Within r²SCAN, rhombohedral PdCoSi4 [R-3m, rhombohedral] is found to have a formation energy per atom of -0.29 eV/atom.